Calculated properties

Task: estimate the PBEsol result for Al1 Rh2 Sc1 in #123 (remark: doubtful: the cell and its end members may not have kept one structure).
Answer: energy of mixing from ScRh3 and ScAl3 in the Pm-3m structure -513.3 meV/atom